First-principles data

- ScPtAlGe [Cmcm]: GGA-PBEsol volume 16.9 Å³ per atom